hybrid DFT (HSE06) predicts that Zn on Si's site near the interface of amorphous SiO2 on amorphous InGaZnO4 (5.7 Å into the amorphous SiO2 from interface 2, at a site bonded to 4 O) (remark: one site in one model; a metastable level; involves a charge at which the stack's own anions bond to each other; this method missed its lab check; includes rebonding) has an optical (vertical) transition level ε_opt(-1→0) with respect to the valence band maximum of amorphous InGaZnO4 of 0.38 eV, an ionic relaxation energy in charge state 0 after a vertical transition from charge state -1 of 1.67 eV and a mass-weighted distortion ΔQ (0/-1) of 7.4 amu^½ Å.